tetragonal Y4Pd15Sb (space group No. 123) by r²SCAN -> 450 nm reflectance 57 %, 550 nm reflectance 49 %, 633 nm reflectance 46 %, 650 nm reflectance 47 %
monoclinic Ca2Mg3Pt2 (space group No. 12) by r²SCAN -> 450 nm reflectance 47 %, 550 nm reflectance 69 %, 633 nm reflectance 73 %, 650 nm reflectance 73 %
monoclinic Sc3Ir7P4 (space group No. 12) by r²SCAN -> 450 nm reflectance 50 %, 550 nm reflectance 49 %, 633 nm reflectance 50 %, 650 nm reflectance 50 %
pyrite-type SiP2 (space group Pa-3) by r²SCAN -> 450 nm reflectance 51 %, 550 nm reflectance 48 %, 633 nm reflectance 48 %, 650 nm reflectance 48 %
tetragonal YFe2Ge2 (space group No. 139) by r²SCAN -> 450 nm reflectance 41 %, 550 nm reflectance 45 %, 633 nm reflectance 51 %, 650 nm reflectance 52 %
monoclinic BaAg3Sn2 (space group No. 12) by r²SCAN -> 450 nm reflectance 47 %, 550 nm reflectance 48 %, 633 nm reflectance 49 %, 650 nm reflectance 49 %
orthorhombic Ti6TaIr5 (space group No. 65) by r²SCAN -> 450 nm reflectance 52 %, 550 nm reflectance 62 %, 633 nm reflectance 66 %, 650 nm reflectance 66 %
orthorhombic Yb2Pt (space group No. 62) by r²SCAN -> 450 nm reflectance 55 %, 550 nm reflectance 60 %, 633 nm reflectance 56 %, 650 nm reflectance 56 %
orthorhombic Sc2ZnGa3 (space group No. 69) by r²SCAN -> 450 nm reflectance 50 %, 550 nm reflectance 51 %, 633 nm reflectance 53 %, 650 nm reflectance 53 %
cubic Ta2MoIr (space group No. 225) by r²SCAN -> 450 nm reflectance 60 %, 550 nm reflectance 62 %, 633 nm reflectance 56 %, 650 nm reflectance 56 %
Mg3AuBi (space group P21/m) by r²SCAN -> 450 nm reflectance 63 %, 550 nm reflectance 58 %, 633 nm reflectance 56 %, 650 nm reflectance 56 %
LaHfIr2Zn (space group I-4m2) by r²SCAN -> 450 nm reflectance 50 %, 550 nm reflectance 52 %, 633 nm reflectance 52 %, 650 nm reflectance 51 %
orthorhombic Mg6Ag2Al (space group No. 71) by r²SCAN -> 450 nm reflectance 84 %, 550 nm reflectance 84 %, 633 nm reflectance 84 %, 650 nm reflectance 84 %
orthorhombic Ca3Ni2Ga9 (space group No. 71) by r²SCAN -> 450 nm reflectance 54 %, 550 nm reflectance 55 %, 633 nm reflectance 59 %, 650 nm reflectance 59 %
tetragonal La3Mg4 (space group No. 139) by r²SCAN -> 450 nm reflectance 66 %, 550 nm reflectance 71 %, 633 nm reflectance 69 %, 650 nm reflectance 69 %
CaAg4Al6 (space group P-6m2) by r²SCAN -> 450 nm reflectance 65 %, 550 nm reflectance 64 %, 633 nm reflectance 69 %, 650 nm reflectance 69 %
hexagonal Zr6NiSn2 (space group No. 189) by r²SCAN -> 450 nm reflectance 44 %, 550 nm reflectance 50 %, 633 nm reflectance 51 %, 650 nm reflectance 52 %
monoclinic AgZn4Al5 (space group No. 12) by r²SCAN -> 450 nm reflectance 81 %, 550 nm reflectance 74 %, 633 nm reflectance 79 %, 650 nm reflectance 81 %
Ba4Bi3O11 (space group Amm2) by r²SCAN -> 450 nm reflectance 12 %, 550 nm reflectance 16 %, 633 nm reflectance 16 %, 650 nm reflectance 16 %
Zr3C2Bi (space group P63/mmc) by r²SCAN -> 450 nm reflectance 41 %, 550 nm reflectance 49 %, 633 nm reflectance 59 %, 650 nm reflectance 60 %
orthorhombic LaCu2Sb2 (space group No. 63) by r²SCAN -> 450 nm reflectance 47 %, 550 nm reflectance 46 %, 633 nm reflectance 48 %, 650 nm reflectance 48 %
hexagonal HfFe3Ge2 (space group No. 194) by r²SCAN -> 450 nm reflectance 47 %, 550 nm reflectance 52 %, 633 nm reflectance 58 %, 650 nm reflectance 59 %
orthorhombic BaRu2Ge2 (space group No. 70) by r²SCAN -> 450 nm reflectance 43 %, 550 nm reflectance 50 %, 633 nm reflectance 44 %, 650 nm reflectance 43 %
Ba4Pt2Br (space group R-3m) by r²SCAN+rVV10 -> 450 nm reflectance 15 %, 550 nm reflectance 14 %, 633 nm reflectance 32 %, 650 nm reflectance 37 %